Calculated properties

Task: estimate the r2SCAN+rVV10 result for Fe_4 cluster on the clean TiN(100) surface (lowest-energy flat-lying configuration) (remark: its magnetic state differs between methods).
Answer: shortest intracluster Fe–Fe distance 2.38 Å, shortest bond length to surface N 1.92 Å, total Bader charge of the cluster 0.21 e, cluster net spin magnetic moment from Hirshfeld analysis 13.2 μ_B and adhesion energy of the cluster to the support, without cluster relaxation energy (positive = attractive) 7.12 eV